First-principles data

At the spin-polarised G0W0@HSE06 level, cobalt dioxide (space group C2/m) shows a margin from the conduction edge up to the lowest empty d level by G0W0 from HSE06 of 0.00 eV.
At the spin-polarised G0W0@HSE06 level, GeV2O6 (space group P-1) shows a margin from the conduction edge up to the lowest empty d level by G0W0 from HSE06 of 0.00 eV.
At the spin-polarised G0W0@HSE06 level, ZrVO4 (space group P2/c) shows a margin from the conduction edge up to the lowest empty d level by G0W0 from HSE06 of 0.00 eV.
At the spin-polarised G0W0@HSE06 level, Zn2V3O8 (space group P6_3mc) shows a margin from the conduction edge up to the lowest empty d level by G0W0 from HSE06 of 0.00 eV.
At the spin-polarised G0W0@HSE06 level, MnSiF6 (space group R-3) (start: HSE06) shows a margin from the conduction edge up to the lowest empty d level by G0W0 from HSE06 of 1.91 eV.